Simulation summary

compound	symmetry	functional	result
cadmium cobalt selenide (CdCoSe$_2$)	No. 160	DFT (PBEsol)	electronic density of states near the Fermi level (within about 0.2 eV) 0.666 states/eV per atom; Fermi velocity averaged over the Fermi surface 2.670 10⁵ m/s; spin polarization around the Fermi energy -26.83 %; maximum site-projected spin moment 1.582 μ_B
strontium tin titanium oxide (Sr$_2$SnTiO$_6$)	No. 225	DFT (PBEsol)	ρ 5.764 g/cm^3; average nearest-neighbour interatomic distance 2.126 Å; lattice parameter a 7.961 Å; shortest Sn–X distance (X any atom) 2.038 Å